formula & symmetry & case & theory & remark & result \\
\hline
NaLiH2S2 & No. 5 & As_S, 1 in 8 & r2SCAN & - & lattice constant a 5.881 Å; cell length b 5.836 Å; c 6.668 Å; ⟨dNN⟩ at the dopant site 1.536 Å; change in cell volume per atom 3.606 % \\
MoP2 & Cmc21 & (100) surface, 9.4 Å film & LDA & doubtful: it includes the strain energy of another functional's geometry & surface formation energy 2.72 J m⁻² \\
TiSn2O6 & P42/mnm & F substituting for O (site 2 of 2), 1 in 24 & PBEsol & - & net spin magnetisation per cell 0.926 μ_B; maximum spin magnetic moment on a single atom 0.182 μ_B \\
NbOCl2Br & No. 5 & V_O^{0}, 30-atom cell & DD-PBE0 & - & computed widest DOS gap near the Fermi level EF 1.719 eV; computed occupied-unoccupied gap 1.061 eV; net spin magnetisation per cell 2 μ_B; maximum spin magnetic moment on a single atom 0.434 μ_B \\
Zr5AgIn4 & No. 123 & Ge_In (site 1 of 2), 1 in 16 & r2SCAN & - & lattice constant a 3.132 Å; c 21.71 Å; ⟨d⟩ from the doped site to its 12 NNs 3.090 Å; change in cell volume per atom -0.807 % \\
Mg4CuZn(100) & No. 97 & 13.1 Å film & optB88-vdW & - & work function φ 3.75 eV \\
InSbO3 & R-3 & sheet, 1 layer & HSEsol & - & E_vac − E_CBM 1.88 eV \\
NbTi3O8 & No. 8 & N_O (site 3 of 8), 1 in 24 & SevenNet-0 (machine-learned potential) & - & ΔE_sub 2.63 eV \\
CsY2TlSe4 & P-6m2 & (11-20) surface, 6.2 Å film & HSEsol & - & E_vac − E_CBM 2.24 eV \\
Sc3InN4 & No. 65 & In_Sc^{0} (site 3 of 3), 32-atom cell, from the pure elements & PBEsol & - & formation enthalpy 4.54 eV \\
LaPbSbO6 & No. 149 & - & SevenNet-l3i5 (machine-learned potential) & - & C44 49.15 GPa; Poisson's ratio (Voigt–Reuss–Hill average) 0.333; polycrystalline longitudinal elastic wave velocity vl 5.116 km s⁻¹; S-wave velocity of the polycrystalline material 2.563 km s⁻¹; Debye temperature from elastic constants 344.6 K \\
Al8C3N4 & R-3m & Sn substituting for Al (next to 1 C and 3 N), 1 in 24 & AM05 & doubtful: it includes the strain energy of another functional's geometry & ΔE_sub 2.54 eV \\
MgHf2Ni2 & P4/mbm & - & vdW-DF-cx & doubtful: it includes the strain energy of another functional's geometry & ΔEf -0.39 eV per atom \\
HfWCr4 & No. 216 & Cu_Cr, 1 in 16 & HSE06 & - & ΔE_sub -0.10 eV \\
MgCu2SnSe4 & No. 111 & - & r²SCAN+D3(BJ) & doubtful: the average over energy may be far from the value at the Fermi level itself, and can even change the other way & density of states N(E) averaged over approximately EF ± 0.4 eV 0.206 states/eV per atom \\
WPd8 & No. 139 & - & SG4 & - & density of states N(E) averaged over approximately EF ± 0.2 eV 0.817 states/eV per atom \\
HfZrIr4Zn2 & P4/mmm & Sc substituting for Zr, 1 in 4 & HSE06 & - & ΔE_sub 0.02 eV \\
SrPt2InSb & P21/m & (010) surface, 9.0 Å film & r2SCAN & - & average nearest-neighbor distance 2.743 Å; separation of the film's two opposite outermost atomic planes 7.835 Å; minimum interatomic distance 2.642 Å \\
Li2Cd2PSb & R3m & neutral Li-on-Cd antisite (next to 6 Li, 3 P and 1 Sb), 24-atom cell, from the pure elements & PET-OMat-S (machine-learned potential) & - & formation enthalpy -0.65 eV \\
Ag2MnCr2S6(110) & No. 12 & 10.1 Å film & r2SCAN & - & magnetic moment per atom 0.82 Bohr magnetons per atom \\
FrRuF6 & No. 166 & Cu_i^{0}, 24-atom cell & r²SCAN+D3(BJ)-ATM & - & net spin magnetisation per cell 8 μ_B; maximum spin magnetic moment on a single atom 1.821 μ_B \\
Zr2Mo2C3(11-20) & No. 160 & 4.7 Å film & r²SCAN+SOC & - & work function φ 3.34 eV \\
NaBi2TaO6 & No. 146 & W_Ta, 1 in 4 & r2SCAN & doubtful: differences from other cells or methods may come from unequal k-meshes, smearings or other settings & maximum spin magnetic moment on a single atom 0.437 μ_B \\
Mg3IrCu2 & No. 164 & Cu_Mg^{0} (next to 5 Cu and 3 Ir), 48-atom cell, from the pure elements & r2SCAN & - & formation enthalpy 0.75 eV \\
PdAuAl4(101) & No. 123 & 13.7 Å film & HSE06 & doubtful: it includes the strain energy of another functional's geometry & surface formation energy 1.25 J m⁻² \\
Ti3C2O & C2/m & - & PBEsol+DMFT & - & largest long-lived d-shell local moment in the paramagnetic state 0.093 μ_B; maximum equal-time d-shell moment 1.503 μ_B; quasi-particle mass in units of the bare band mass 1.138 \\
SrY3Zn4 & No. 123 & V_Sr^{0}, 32-atom cell & r2SCAN & - & largest atomic shift in the host crystal 0.242 Å \\
HgBr2 & No. 164 & V_Br^{0}, 27-atom cell & r²SCAN+D3(BJ) & - & average outward displacement of the defect's nearest neighbors 0.149 Å; largest atomic shift in the host crystal 0.149 Å \\
Ga4NP2As & P3m1 & (11-20) surface, 7.4 Å film & r²SCAN+D3(BJ)+SOC & doubtful: it includes the strain energy of another functional's geometry & surface formation energy 0.57 J m⁻² \\
NbMoN2 & P63/mmc & F substituting for N, 6.25% F & r2SCAN & - & lattice constant a 2.909 Å; c 11.56 Å; change in cell volume per atom 1.396 % \\
LiAgPbMnCl6 & No. 146 & - & PET-OMat-S (machine-learned potential) & - & volume 25.7 A^3/atom \\
CaMnF5 & No. 15 & - & HISS & not the ground state; doubtful & computed widest DOS gap near the Fermi level EF 4.381 eV \\